Within r2SCAN meta-GGA, O vacancy close to the Ge(001)/GeO<sub>2</sub> interface (5.1 Å into the amorphous GeO2 from interface 2, total charge 0, reaction: Ge-Ge + a free H atom → Ge• + H-Ge, or a bridge of H) (remark: one path at one site in one model; a doubtful saddle; may include a change elsewhere in the stack; no saddle lies above both ends; not checked against measurements) is found to have an activation energy of the reverse reaction of 2.20 eV.

Within r2SCAN meta-GGA, a threefold-coordinated As with a dangling bond, bonded to one As, one Ga and one In, near the interface of Al<sub>2</sub>O<sub>3</sub> on the As-terminated In<sub>0.5</sub>Ga<sub>0.5</sub>As(001) surface (1.4 Å into the In0.5Ga0.5As from interface 2, the lower As-terminated (001) face of In0.5Ga0.5As against Al2O3, total charge 0, reaction: As-H → H in one of that atom's back bonds) (remark: one path at one site in one model; the bonds that change differ from those named; not checked against measurements) is found to have an activation energy of the reverse reaction of 1.35 eV.